First-principles data

According to DFT (PBEsol), Li2GaRhO4 (space group P2/m) (on the lattice of Li2InRhO4) (remark: doubtful: two programs disagree under PBEsol) has a softest optical mode frequency at q = 0 (negative if unstable) of -29.32 cm⁻¹.
At the AM05 level, Ge2NbSi2Ti (space group No. 22) shows a formation energy of -0.59 eV/atom.